Computed values

DFT-r2SCAN run on Zr2Ni6Zn (space group P-3m1) finished: plasma frequency = 3.59 eV, RMS Fermi velocity = 3.42 ×10⁵ m/s, ρλ = 13.9 ×10⁻¹⁶ Ω m², minimum plasma energy ħω_p = 2.94 eV, plasma frequency along the direction where it is highest = 4.62 eV, ρλ product along the best axis = 8.98 ×10⁻¹⁶ Ω m²
DFT-r2SCAN run on HfCo6Al5 (space group Cmmm) finished: plasma frequency = 3.84 eV, RMS Fermi velocity = 5.31 ×10⁵ m/s, ρλ = 18.1 ×10⁻¹⁶ Ω m², minimum plasma energy ħω_p = 2.35 eV, plasma frequency along the direction where it is highest = 4.54 eV, ρλ product along the best axis = 12.9 ×10⁻¹⁶ Ω m²
DFT-r2SCAN run on NiPd4Cu (space group P4/mmm) finished: plasma frequency = 6.24 eV, RMS Fermi velocity = 5.62 ×10⁵ m/s, ρλ = 8.48 ×10⁻¹⁶ Ω m², minimum plasma energy ħω_p = 5.63 eV, plasma frequency along the direction where it is highest = 6.53 eV, ρλ product along the best axis = 7.43 ×10⁻¹⁶ Ω m²
DFT-r2SCAN run on BaAu4Zn2 (space group I4/mmm) finished: plasma frequency = 4.64 eV, RMS Fermi velocity = 8.14 ×10⁵ m/s, ρλ = 20.2 ×10⁻¹⁶ Ω m², minimum plasma energy ħω_p = 4.55 eV, plasma frequency along the direction where it is highest = 4.82 eV, ρλ product along the best axis = 18.5 ×10⁻¹⁶ Ω m²
DFT-r2SCAN run on FeRh6Ir (space group P4/mmm) finished: plasma frequency = 4.93 eV, RMS Fermi velocity = 4.05 ×10⁵ m/s, ρλ = 9.04 ×10⁻¹⁶ Ω m², minimum plasma energy ħω_p = 4.66 eV, plasma frequency along the direction where it is highest = 5.07 eV, ρλ product along the best axis = 8.90 ×10⁻¹⁶ Ω m²
DFT-r2SCAN run on PdAu4 (space group C2/m) finished: plasma frequency = 7.29 eV, RMS Fermi velocity = 11.4 ×10⁵ m/s, ρλ = 10.7 ×10⁻¹⁶ Ω m², minimum plasma energy ħω_p = 6.81 eV, plasma frequency along the direction where it is highest = 7.58 eV, ρλ product along the best axis = 9.86 ×10⁻¹⁶ Ω m²
DFT-r2SCAN run on CaPdGe3 (space group P2/m) finished: plasma frequency = 4.27 eV, RMS Fermi velocity = 7.08 ×10⁵ m/s, ρλ = 20.3 ×10⁻¹⁶ Ω m², minimum plasma energy ħω_p = 2.44 eV, plasma frequency along the direction where it is highest = 5.16 eV, ρλ product along the best axis = 15.1 ×10⁻¹⁶ Ω m²
DFT-r2SCAN run on Fe2PdAu (space group P4/mmm) finished: plasma frequency = 5.78 eV, RMS Fermi velocity = 5.74 ×10⁵ m/s, ρλ = 10.5 ×10⁻¹⁶ Ω m², minimum plasma energy ħω_p = 5.73 eV, plasma frequency along the direction where it is highest = 5.81 eV, ρλ product along the best axis = 10.1 ×10⁻¹⁶ Ω m²